Computed values

Q: What does AM05 give for ZrGeO4 (space group Pmn21)?
A: The CBM effective mass is 0.38 mₑ.

Task: estimate the PBE result for Mg5Zn2O7 (space group C2/m) (+1.5% biaxial strain in the (100) plane).
Answer: CBM effective mass 0.29 mₑ

Task: estimate the PBEsol result for Mg2H2GeO5 (space group Imm2) (+4.5% shear strain between [010] and [001]) (remark: doubtful: the cell may not be fully relaxed).
Answer: CBM effective mass 0.44 mₑ

Task: estimate the r2SCAN result for NbTaMgO6 (space group P-421m).
Answer: CBM effective mass 1.87 mₑ

Q: What does PBEsol give for Pb2RbO6I (space group Fm-3m)?
A: The CBM effective mass is 0.37 mₑ.

Task: estimate the PBEsol result for AlSc2YN4 (space group I4/mmm) (remark: doubtful: the gap is so narrow that the bands may be inverted).
Answer: CBM effective mass 0.22 mₑ

Q: What does r2SCAN give for CaCO3 (space group Pnma) ((001) in-plane biaxial strain of +1.6%, no out-of-plane cell relaxation)?
A: The CBM effective mass is 1.35 mₑ.

Q: What does PBE give for Zn3S2Te (space group P3m1) (remark: doubtful: the gap is so narrow that the bands may be inverted)?
A: The CBM effective mass is 0.11 mₑ.

Task: estimate the GFN1-xTB (tight binding) result for a 2D form of W2Se3S.
Answer: CBM effective mass 0.46 mₑ

Q: What does PBE+D3 give for Sn2SSe3 (space group P-3m1) (+1% isotropic strain within the (0001) plane)?
A: The CBM effective mass is 0.31 mₑ.

Q: What does LDA+U give for H4MgZnO4 (space group C2/m)?
A: The CBM effective mass is 0.38 mₑ.

Q: What does LDA give for SbBN2 (space group P-3m1) (uniaxially strained by +1.5% along [0001]) (remark: doubtful)?
A: The CBM effective mass is 0.90 mₑ.

Task: estimate the GLLB-SC result for TiSn3S4Se4 (space group P3m1).
Answer: CBM effective mass 0.80 mₑ

Task: estimate the r2SCAN result for MoW3Se6Te2 (space group P-6m2) (remark: doubtful: the gap is so narrow that the bands may be inverted).
Answer: CBM effective mass 0.76 mₑ

Task: estimate the PBEsol result for Zr2HfO6 (space group Immm) (under 4 GPa).
Answer: CBM effective mass 0.78 mₑ

Q: What does PBE give for Zr2N2S (space group P63/mmc) (applied [1-100]–[11-20] shear of +2.25%)?
A: The CBM effective mass is 0.43 mₑ.

Task: estimate the PBEsol result for Nb2O5 (space group Pmm2).
Answer: CBM effective mass 0.56 mₑ
In the lab, Nb2O5 (α) shows an electron mass of 4 m_e (oxygen-deficient, n-type, Seebeck effect).

Task: estimate the r2SCAN+rVV10 result for WMo3Se2Te6 (space group P3m1) (+1.2% biaxial strain in the (0001) plane) (remark: doubtful: the gap is so narrow that the bands may be inverted).
Answer: CBM effective mass 0.73 mₑ

Task: estimate the LDA result for Ga5AlSb6 (space group Pm) (remark: doubtful: the gap is so narrow that the bands may be inverted).
Answer: CBM effective mass 0.02 mₑ

Task: estimate the SCAN result for TiZrHf2O8 (space group Pmm2) (remark: doubtful).
Answer: CBM effective mass 3.37 mₑ

Q: What does PBE+D3(BJ) give for Hf3S4Se2 (space group Cm) ((010) in-plane biaxial strain of +1%, no out-of-plane cell relaxation) (remark: doubtful)?
A: The CBM effective mass is 0.52 mₑ.

Q: What does revPBE give for TaYO4 (space group P21) (-1% isotropic strain within the (001) plane)?
A: The CBM effective mass is 1.45 mₑ.

Q: What does rev-vdW-DF2 give for Pb3Mg2S4Se (space group Imm2) (+2% isotropic strain within the (001) plane)?
A: The CBM effective mass is 0.24 mₑ.

Q: What does LDA give for GeBi3SbTe7 (space group P3m1) (-1.2% uniaxial strain along [11-20]) (remark: doubtful: the gap is so narrow that the bands may be inverted)?
A: The CBM effective mass is 0.10 mₑ.